Computed values

alpha-quartz SiO2, Mg-P pair (MgSi–PSi), net spin 1 μB at charge 0 and 0 μB at charge -1 by HSE06 => generalized coordinate change ΔQ, charge states 0/-1 2.75 amu^½ Å, maximum ionic displacement between the 0 and -1 charge states 0.22 Å